Calculated properties

At the LDA level, boron replacing zinc (site 2 of 3) in monoclinic Zn3S2Se [P2_1] (1 out of 12) (remark: doubtful) shows a net spin magnetisation per cell of 0.000 μB and a largest atomic spin magnetic moment of 0.000 μB.